Computed values

DFT-r2SCAN gives SrWN3 (P21/c) a mean atomic volume of 18 Å3/atom.
r²SCAN+rVV10 gives Bi3Te4 (#166) a mean atomic volume of 34 Å3/atom.